Computed values

formula, system, functional, remark, result
hydroxylated anatase TiO2(001) with 4.7 terminal OH/nm², "reaction O-H* + O-Ti(NMe2)3* → (O)2Ti(NMe2)2* + HNMe2 (later ligand exchange; following O-H* + Ti(NMe2)4 → O-Ti(NMe2)3* + HNMe2; the grafted Ti is bonded to one O of the surface), 1.28 nm² cell", rev-vdW-DF2//r2SCAN+rVV10, not checked against measurements; may be largely strain, "reaction energy (to the separated products) -0.09 eV; reaction energy (to the adsorbed products, before desorption) -0.34 eV; desorption energy of the gaseous product 0.25 eV"
amorphous-phase La2Si2O7, "reaction La-O + H2O → La-OH + H-O of one molecule with one La-O bond, at one 2.64 Å bond picked as typical, with the attacked La bonded to 8 O, and the leaving O to 1 Si and 3 La at angles of 94°, 98° and 113° to the bond", rev-vdW-DF2 on r2SCAN+rVV10 geometries, the same calculation in r2SCAN+rVV10 missed its lab check on reaction energies; a learned potential made the glass; other bonds change too; the search is unsure in glasses with a metal; the attacked bond doesn't fully break, "reaction energy (from the free gas and the empty glass, negative if favourable) -0.16 eV"
surface reaction Al(CH3CH(CH2)CH3)3Cl(ads) → Al(CH3CH(CH2)CH3)2Cl(ads) + CH3CH(CH2)CH3(ads) on aluminum-terminated RuAl(100), -, r2SCAN+rVV10//rev-vdW-DF2, this method puts whole depositions too far uphill, reaction energy (each species adsorbed separately) -0.44 eV
dissociation of adsorbed cyclo[C(CH2CH3)(O)CHCHCHCH] into adsorbed EtCp and adsorbed O on the Ni(111) surface, -, rev-vdW-DF2, not checked against measurements, reaction energy (each species adsorbed separately) -1.01 eV
"Si(111) with a full layer of H, one on each top Si atom", "etch step (*Si)SiCl3 → *SiCl + SiCl2(g) (SiCl2 leaving; once the site has reacted with 2 HCl), 1.15 nm² cell", HSE06-D3(BJ)//r2SCAN+rVV10 with a CCSD(T) cluster correction, r2SCAN+rVV10 missed its lab check on desorption, reaction energy (to the separated products) 1.74 eV; desorption energy of the gaseous product 0.34 eV
*CH2C(CH2)CH2O + *O → *CH2C(CH)CH2O + *OH on Ru(10-15), -, optB88-vdW//rev-vdW-DF2, not checked against measurements, reaction energy (each species adsorbed separately) 0.43 eV
decomposition of adsorbed Mo(CH2CHCH2)(CO) to adsorbed Mo(CO) and adsorbed CH2CHCH2 on the Mo(111) surface, -, optB88-vdW//rev-vdW-DF2, this method puts whole depositions too far uphill, reaction energy (each species adsorbed separately) 0.37 eV
the reaction AlClI2* → AlI2* + Cl* on Al/Sc-terminated Al3Sc(111), -, RPBE//rev-vdW-DF2, this method puts whole depositions too far uphill, reaction energy (each species adsorbed separately) 0.02 eV
the reaction cyclo[CH(SiCl)CHCHCHCH]* → (Cp)* + SiCl* on Si-terminated PtSi(011) (axes b < a < c), -, RPBE//rev-vdW-DF2, not checked against measurements, reaction energy (each species adsorbed separately) 0.27 eV
amorphous Si3N4 surface with 4.3 NH2 nm⁻² and 4.3 NH nm⁻², "reaction Ru(tmm)(CO)3 → Ru(tmm)(CO)2* + CO (Ru(tmm)(CO)3 = tricarbonyl(trimethylenemethane)ruthenium) at a full inhibitor layer of pivalic acid (bound by tBuCOOH + NH2* → C5H9O2* + NH3; 3.4 per nm²), less one molecule per cell,, 1.16 nm² cell", ωB97M-V//r2SCAN+rVV10, not checked against measurements; its edge-sharing tetrahedra may be unusually reactive; one patch of a glass that a learned potential made; the slab has a lower form, reaction energy (from the separated reactants to the adsorbed products) 0.69 eV; reaction energy (from the separated reactants to the separated products) 0.70 eV
reaction Al(CH3CH(CH2)CH3)3Cl* → Al(CH3CH(CH2)CH3)2Cl* + CH3CH(CH2)CH3* on Al-terminated γ-TiAl(110), -, rev-vdW-DF2, this method puts whole depositions too far uphill, reaction energy (each species adsorbed separately) -0.31 eV
the reaction HCHO* → HCO* + H* on Hf/N-terminated HfN(100), -, RPBE//rev-vdW-DF2, not checked against measurements; the program warned about an electronic state, reaction energy (each species adsorbed separately) 0.57 eV
OH-terminated amorphous HfO2 (6.7 OH nm⁻²), "reaction [C4H10O3Si]H* + HfCp(NMe2)3 → [C4H10O3Si]Hf(C5H5)(NMe2)2* + HNMe2 (HfCp(NMe2)3 = (cyclopentadienyl)tris(dimethylamido)hafnium) at a full inhibitor layer of butyltrihydroxysilane (bound by Si(nBu)(OH)3 + OH* → SiC4H11O3* + H2O; 4.2 per nm²), less one molecule per cell,, 1.19 nm² cell", ωB97M-V//r2SCAN+rVV10, not checked against measurements; one patch of a glass that a learned potential made; the reference layer relaxed to a lower form; the separated products may be too high, reaction energy (from the separated reactants to the separated products) -1.54 eV
formation of SiCl2* and Me-amd* from SiCl2N(C(CH3)(NCH3))(CH3)* on the Si-terminated (011) facet of IrSi (indexed with b < a < c), "Me-amd: N,N'-dimethylacetamidinate", rev-vdW-DF2, not checked against measurements, reaction energy (each species adsorbed separately) -0.22 eV
dissociation step *IrH(PF3)3 → *IrH(PF3)2 + *PF3 on the (110) facet of IrAl terminated by both Al and Ir, -, optB88-vdW//rev-vdW-DF2, this method puts whole depositions too far uphill, reaction energy (each species adsorbed separately) -0.79 eV
bare Cu(111) slab, "reaction [C2H3O2]* + Hf(NO3)4 → NO3* + [C2H3O2]Hf(NO3)3* at a full inhibitor layer of acetic acid (bound by AcOH → C2H3O2* + ½ H2; 6.7 per nm²), less one molecule per cell,, 1.48 nm² cell", optB88-vdW//r2SCAN+rVV10, not checked against measurements, reaction energy (from the separated reactants to the adsorbed products) -1.37 eV
otherwise H-covered AlN(0001)-2×2 with N adatoms, "reaction NH2* + H* → NH3(g) (recombinative desorption) at an adatom and the nearest rest atom (N-H and Al-NH2), 1.00 nm² cell", r2SCAN+rVV10, not checked against measurements, "reaction energy (to the separated products) 3.74 eV; reaction energy (to the adsorbed products, before desorption) 1.89 eV; desorption energy of the gaseous product 1.85 eV"
TaNI4* + H* → TaNI3* + HI* on the N-terminated ε-TaN(10-11) surface, -, rev-vdW-DF2, this method puts whole depositions too far uphill, reaction energy (each species adsorbed separately) 1.21 eV
otherwise clean GaAs(110), "reaction H* + H* → H2(g) (recombinative desorption) at two bonded surface atoms (Ga-H and As-H), 1.35 nm² cell", RPBE//r2SCAN+rVV10, not checked against measurements, "reaction energy (to the separated products) -0.18 eV; reaction energy (to the adsorbed products, before desorption) -0.10 eV; desorption energy of the gaseous product -0.08 eV"
CF3* → CF2* + F* on W(110), -, rev-vdW-DF2, not checked against measurements, reaction energy (each species adsorbed separately) -0.94 eV
CH3C(O)O* → CH2C(O)O* + H* on Ir(211), -, RPBE//rev-vdW-DF2, not checked against measurements, reaction energy (each species adsorbed separately) 0.85 eV
the reaction Al(CH3CH(CH2)CH3)(CH2CHCH2)* → Al(CH3CH(CH2)CH3)* + CH2CHCH2* on Al/Co-terminated CoAl(110), -, optB88-vdW//rev-vdW-DF2, this method puts whole depositions too far uphill, reaction energy (each species adsorbed separately) -0.22 eV
formation of atomic boron and hexafluoroacetylacetonate from BOC(CF3)(CHC(CF3)(O)) on Rh(211) (all species adsorbed), hfac: hexafluoroacetylacetonate, optB88-vdW//rev-vdW-DF2, not checked against measurements, reaction energy (each species adsorbed separately) 0.62 eV
OH-terminated amorphous SiO2 (4.1 OH nm⁻²), "reaction O-H* + SiH3(NSi2H6) → O-SiH2(NSi2H6)* + H2, 1.45 nm² cell", ωB97M-V//r2SCAN+rVV10, not checked against measurements; one patch of a glass that a learned potential made; the slab has a lower form, reaction energy (from the separated reactants to the adsorbed products) -1.43 eV; reaction energy (from the separated reactants to the separated products) -1.37 eV; desorption energy of the gaseous product 0.06 eV